DFT results

r2SCAN+rVV10 gives the reaction O-H* + WF6 → O-WF5* + HF (first ligand exchange) on β-Si3N4(0001) surface with 6.0 OH/nm² and 6.0 NH/nm² (cell area 1.50 nm²) a length of the new W-O bond in the product of 1.84 Å.
r2SCAN+rVV10 predicts that the reaction WF6 → WF5* + F* (dissociative adsorption) on bare Cu2O(111) (1.24 nm² cell) (remark: other bonds change too) has a length of the new W-O bond in the product of 1.84 Å and a length of the new F-Cu bond in the product of 1.79 Å.
r2SCAN+rVV10 predicts that the reaction O-WCl5* + H2O → O-WCl4(OH)* + HCl (co-reactant's ligand exchange; following O-H* + WCl6 → O-WCl5* + HCl; the grafted W is bonded to one O of the surface) on α-cristobalite SiO2(101) at a hydroxyl coverage of 4.9 nm⁻² (one OH per silanol Si) (cell area 1.63 nm²) has a length of the new W-O bond in the product of 1.85 Å.